Simulation summary

Crystal; Space group; experiment; Functional; Shear elastic modulus [GPa]; Elastic modulus (E) [GPa]; Transverse contraction ratio; Mass per unit volume [g cm⁻³]; K [GPa]; Elastic anisotropy index Aᵁ
InSr₂Si₂; Cmmm; -; r2SCAN; 29.9; 72.5; 0.21; 4.20; 40.9; 0.70
Ga₄Ir₅Mn; P4/mmm; -; r2SCAN; 91.5; 243; 0.33; 15.5; 239; 0.02
Fe2Mo3O12; P-1; -; r2SCAN+U; 26.6; 68.0; 0.28; 3.90; 41.5; 1.4
Ga₃Cl₇; Pna2₁; density = 2.74 g/cm³; r2SCAN+rVV10; 5.6; 14.6; 0.29; 2.88; 11.7; 1.4